Compound; Space group; Case; Theory; Result; lab value
FeSnF5; P21; -; DFT (PBE); magnetization M 0.00 μ_B/atom; -
CaO3Re; R-3c, no. 167; -; DFT (r2SCAN); "maximum magnetic moment on an individual atom 1.20 Bohr magnetons; magnetization 0.00 T"; -
CaNiTi2O6; R3; -; r²SCAN+U; formation energy from the elements -2.94 eV atom⁻¹; -
BBeCo3Hf; P6/mmm, no. 191; -; DFT (r2SCAN); "crystallographic density D_x 9.86 g/cc; cohesive energy E_c 5.47 eV atom⁻¹; N(E_F) 0.40 per eV per atom"; -
Pb2InIBr4; I4/mcm; -; r²SCAN+rVV10; atomic volume 32.2 Å³ per atom; -
CrI3; C2/m, no. 12; -; r²SCAN+rVV10 fit to orders, Monte Carlo; Curie point from a fit to magnetic orderings 56 K; CrI3 (phase not stated): Curie temperature 61 K (bulk, approximate)
Cl4InY; P2/c, no. 13; -; r²SCAN+rVV10; magnetization M 0.00 μ_B/atom; -
Pa2Ru3Si; R-3m, no. 166; temperature: 1600; PET-OMat, by classical dynamics at 300 K; linear thermal expansion coefficient at 300 K from molecular dynamics with a universal interatomic potential 9.3 10⁻⁶/K; -
Ba2I2O3; P-3m1, no. 164; -; hybrid DFT (HSE06); computed energy band gap 3.11 eV; -
AlPa2; R-3m, no. 166; -; optB86b-vdW; computed energy band gap 0.00 eV; -
Co3MgRh4; Im-3m, no. 229; -; DFT (r2SCAN); computed energy band gap 0.00 eV; -
Eu2CuGaSn2; P3m1; -; r²SCAN+rVV10; "rigidity modulus 29.7 GPa; elastic modulus (E) 73.5 GPa"; -
F4FeTl; Ama2, no. 40; -; DFT (PBE); magnetization M 0.00 μ_B/atom; -
Mo3RaSb3; P63/m, no. 176; -; DFT (r2SCAN); atomic volume 27.6 Å³ per atom; -
hexagonal BaS3Ti; P63/mmc, no. 194; -; r²SCAN+rVV10; formation energy from the elements -1.97 eV atom⁻¹; -
Sc2MgAlC4; Immm; -; DFT (r2SCAN); formation energy from the elements -0.22 eV atom⁻¹; -